First-principles data

* Hf₂TaRh₅ [Pbam, no. 55]: r2SCAN ρλ figure of merit along the worst transport axis 33.6 ×10⁻¹⁶ Ω m²